Calculated properties

- cobalt trifluoride in Cmmm: UppASD on a fit to orders in HSE06 T_N used for spin dynamics 756 K, maximum spin-wave frequency at 300 K 19.9 THz, highest-energy magnon linewidth at 300 K 1.3 THz
- CuNi2O3 in C2/m: UppASD on a fit to orders in HSE06 T_N used for spin dynamics 571 K, maximum spin-wave frequency at 300 K 39.6 THz, highest-energy magnon linewidth at 300 K 4.4 THz
- CuNiO2 in C2/m: UppASD on a fit to orders in HSE06 T_N used for spin dynamics 511 K, maximum spin-wave frequency at 300 K 49.0 THz, highest-energy magnon linewidth at 300 K 4.0 THz